We ran r²SCAN on CuZrSc$_4$ (space group P4/mmm) and found that its abs. cross section per particle volume (small sphere in water, 400–700 nm) is 24 μm²/μm³ and its abs. cross section per particle volume (small sphere in water, 700–1350 nm) is 5.9 μm²/μm³.

We ran r²SCAN on ordered SrIn$_{0.5}$Ga$_{0.5}$ (space group P4/mmm) and found that its abs. cross section per particle volume (small sphere in water, 400–700 nm) is 27 μm²/μm³ and its abs. cross section per particle volume (small sphere in water, 700–1350 nm) is 6.2 μm²/μm³.

We ran r²SCAN on CrTa$_3$ (space group Immm) and found that its abs. cross section per particle volume (small sphere in water, 400–700 nm) is 12 μm²/μm³ and its abs. cross section per particle volume (small sphere in water, 700–1350 nm) is 4.8 μm²/μm³.

We ran r²SCAN on Rh$_5$HfSc$_2$Si$_2$ (space group P4/mbm) and found that its abs. cross section per particle volume (small sphere in water, 400–700 nm) is 14 μm²/μm³ and its abs. cross section per particle volume (small sphere in water, 700–1350 nm) is 5.2 μm²/μm³.

When Sr2Pt3InGe4 (space group P-4m2) is calculated with r²SCAN, the abs. cross section per particle volume (small sphere in water, 400–700 nm) is 22 μm²/μm³ and the abs. cross section per particle volume (small sphere in water, 700–1350 nm) is 7.2 μm²/μm³.

We ran r²SCAN on Sc4GeSiC2 (space group P-6m2) and found that its abs. cross section per particle volume (small sphere in water, 400–700 nm) is 19 μm²/μm³ and its abs. cross section per particle volume (small sphere in water, 700–1350 nm) is 5.5 μm²/μm³.

We ran r²SCAN on AuHfLaAs$_3$ (space group P2$_1$/m) and found that its abs. cross section per particle volume (small sphere in water, 400–700 nm) is 12 μm²/μm³ and its abs. cross section per particle volume (small sphere in water, 700–1350 nm) is 6.8 μm²/μm³.

We ran r²SCAN on SnInAu (space group F$\bar{4}$3m) and found that its abs. cross section per particle volume (small sphere in water, 400–700 nm) is 11 μm²/μm³ and its abs. cross section per particle volume (small sphere in water, 700–1350 nm) is 3.8 μm²/μm³.